{"formula": "H3O15Ru3S2", "sg": "#160", "xc": "r2SCAN+rVV10, by a search for non-collinear orders", "net magnetisation with non-collinear spins allowed [μB per formula unit]": 1.35}
{"formula": "Ga3BaSbO5", "sg": "#2", "xc": "DFT-r2SCAN", "formation energy per atom [eV/atom]": -1.98}
{"formula": "Zn3Hg2O5", "sg": "#7", "xc": "r2SCAN+rVV10", "volume [A^3/atom]": 13.3}
{"formula": "Ni3Ba6O10", "sg": "#71", "xc": "DFT-r2SCAN", "remark": "the magnetic order is undecided", "net magnetization [μB/atom]": 0.13}
{"formula": "AgCrGe2", "sg": "#4", "xc": "DFT-r2SCAN", "calculated E_gap [eV]": 0.00}
{"formula": "YMnScGaO6", "sg": "P31m", "xc": "DFT-HSE06", "calculated lowest direct bandgap [eV]": 2.72}
{"formula": "MoSr2BaSe6", "sg": "#2", "xc": "DFT-r2SCAN", "calculated lowest direct bandgap [eV]": 0.88}
{"formula": "SnAlGaMgAs4", "sg": "#7", "xc": "DFT-HSE06", "calculated lowest direct bandgap [eV]": 1.42}
{"formula": "Li4Mn9Fe2GeO16", "sg": "P-4m2", "xc": "r2SCAN+U", "formation energy per atom [eV/atom]": -1.97}
{"formula": "Al4Rh3Fe", "sg": "#229", "xc": "DFT-r2SCAN", "modulus of elasticity in shear [GPa]": 124, "Young's modulus [GPa]": 308}
{"formula": "TiW4SiB2", "sg": "I4/mcm", "case": "(100) surface", "xc": "DFT-r2SCAN", "vacuum work function [eV]": 4.37}
{"formula": "GeSiSe4", "sg": "#53", "xc": "r2SCAN+rVV10", "volume [A^3/atom]": 26.5}
{"formula": "TiPt3K2I6Cl6(001)", "sg": "#12", "xc": "DFT-r2SCAN", "γ_surf [J/m²]": 0.03}
{"formula": "Ti4CO2", "sg": "Pmmm", "case": "no spin", "xc": "r2SCAN+rVV10", "formation energy per atom [eV/atom]": -1.96}
{"formula": "Mg4MnV3(PO4)4(OH)F3", "sg": "P1", "xc": "r2SCAN+U", "bulk modulus K [GPa]": 79}
{"formula": "SnMnZn2O6", "sg": "#5", "xc": "r2SCAN+U+rVV10", "remark": "the magnetic order is undecided", "net magnetization [μB/atom]": 0.30}